[DFT (r2SCAN)] BN (space group F-43m), N-on-B antisite, charge +1, C3v symmetry: ⟨d(N–N)⟩ over 3 N neighbors of the defect N = 1.469 angstrom, total spin moment m_spin = 1 μB